Computed values

[r²SCAN] CdAu2F8 in P4/mcc, No. 124: bulk modulus K = 26 GPa
[r²SCAN] SrLu2O4 in Cmcm, No. 63: bulk modulus K = 139 GPa
[r²SCAN] Ag2CuPO4 in P1, No. 1: bulk modulus K = 79 GPa
[r²SCAN] LaGaAl in I41md, No. 109: bulk modulus K = 70 GPa
[r²SCAN] TiNb4C4 in I4/m, No. 87: bulk modulus K = 233 GPa
[r²SCAN] Ca2ZnGa3 in Cm, No. 8: bulk modulus K = 56 GPa
[r²SCAN] MgAuZn2 in I4/mmm: bulk modulus K = 97 GPa
[r²SCAN] RbTl3(IO3)6 in P-1: bulk modulus K = 29 GPa
[r2SCAN+U] Sr7Cu8RhO16 in I4/mmm, No. 139: bulk modulus K = 127 GPa
[r²SCAN] Cd2Ge2As3P in C2: bulk modulus K = 64 GPa
[r²SCAN] SrPd5Sb3 in Cmcm, No. 63: bulk modulus K = 100 GPa
[r²SCAN] NbZn5 in P4/mmm, No. 123: bulk modulus K = 117 GPa